Simulation summary

HSE06 run on Ge1 Hf1 Ta1 (space group I4/mmm), (1 0 0) facet, 7.7 Å film (remark: doubtful: it includes the strain energy of another functional's geometry) finished: surface energy = 2.56 J/m2
MS-B86bl run on MgYNi2Ga2 (space group P-3m1), (11-20) surface, 8.3 Å film (remark: doubtful: it includes the strain energy of another functional's geometry) finished: surface energy = 1.43 J/m2
SevenNet-0 (machine-learned potential) run on Cd1 O3 Sr2 (space group P-3m1), (10-10) facet, 12.3 Å film finished: surface energy = 1.05 J/m2
WC run on As1 F6 K1 (space group R-3m), (11-20) facet, 15.0 Å film finished: surface energy = 0.09 J/m2
PET-OMat-S (machine-learned potential) run on Ti2CoCu (space group Fm-3m), (110) surface, 8.4 Å film finished: surface energy = 1.48 J/m2
PBEsol run on Cu2 Ge1 Hg1 S1 Te3 (space group Cm), (0 1 0) facet, 4.2 Å film finished: surface energy = 0.39 J/m2
PBEsol run on HgZnS2 (space group Pmc21), (010) surface, 6.9 Å film finished: surface energy = 0.25 J/m2
HSE06 run on RhCu5 (space group C2/m), (010) surface, 5.4 Å film (remark: doubtful: it includes the strain energy of another functional's geometry) finished: surface energy = 1.61 J/m2
HSE06 run on ordered CdS0.2Se0.4Te0.4 (space group Cm), (0 1 0) facet, 8.8 Å film finished: surface energy = 0.26 J/m2
SG4 run on Cu4 Hf1 Y1 (space group P4/mmm), (1 0 1) facet, 9.3 Å film (remark: doubtful: it includes the strain energy of another functional's geometry) finished: surface energy = 1.92 J/m2
r2SCAN run on Sn2HgBi2 (space group P-1), (100) surface, 4.4 Å film (remark: doubtful: it includes the strain energy of another functional's geometry) finished: surface energy = 0.30 J/m2
MACE-MPA-0 (machine-learned potential) run on Al1 O8 Sc1 Ta2 (space group Cmmm), (0 1 0) facet, 10.1 Å film finished: surface energy = 0.42 J/m2
SCAN run on Ca2H3Br (space group P-3m1), (11-20) surface, 11.6 Å film (remark: doubtful: it includes the strain energy of another functional's geometry) finished: surface energy = 0.58 J/m2
PET-OMAD-S (machine-learned potential) run on Zr2IrPtSi2 (space group Pmn21), (100) surface, 7.8 Å film finished: surface energy = 2.44 J/m2
vdW-DF3-opt1 run on Zr4AuIn3 (space group P4/mmm), (110) surface, 11.0 Å film (remark: doubtful: it includes the strain energy of another functional's geometry) finished: surface energy = 1.53 J/m2
HSE06 run on In3 Mg3 Ni1 Rh2 (space group P-62m), (10-10) facet, 13.1 Å film (remark: doubtful: it includes the strain energy of another functional's geometry) finished: surface energy = 1.30 J/m2
PET-MAD-S 1.6 (machine-learned potential) run on Al2 Ca1 Pt1 (space group R3m), (11-20) facet, 8.6 Å film finished: surface energy = 1.19 J/m2
HISS run on B4 La3 (space group Immm), (1 0 0) facet, 4.8 Å film (remark: doubtful: it includes the strain energy of another functional's geometry) finished: surface energy = 1.42 J/m2
r2SCAN+D3(BJ) run on Hf1 Pd4 Pt3 (space group Immm), (1 0 0) facet, 9.8 Å film finished: surface energy = 2.50 J/m2
PBEsol run on Ca2 Zn3 (space group Immm), (1 0 0) facet, 8.8 Å film finished: surface energy = 0.90 J/m2
r2SCAN run on ceria (CeO2) (space group Fm-3m), (111) surface, 6.2 Å film finished: surface energy = 0.86 J/m2; vs measured: CeO2 (Fm-3m): mean surface energy = 0.86 J/m² (surface enthalpy, hydrated surface, averaged over facets, calorimetry on nanoparticles)
vdW-DF3-opt1 run on Bi2 Ga1 In8 (space group Immm), (0 1 0) facet, 8.0 Å film (remark: doubtful: it includes the strain energy of another functional's geometry) finished: surface energy = 0.47 J/m2
MACE-MPA-0 (machine-learned potential) run on Mg1 O3 Zn2 (space group P-3m1), (10-10) facet, 10.4 Å film finished: surface energy = 1.97 J/m2
LDA run on Ni5 Pd1 (space group P-62m), (10-10) facet, 7.5 Å film (remark: doubtful: it includes the strain energy of another functional's geometry) finished: surface energy = 3.07 J/m2